[r2SCAN] Ba₃Zn₃Bi [P6₃/m, #176]: ⟨ε_2^inter⟩ (800–2500 nm) = 20
[r2SCAN] Mg₃NiRu₂Sn₃ [P6̄2m, #189]: ⟨ε_2^inter⟩ (800–2500 nm) = 36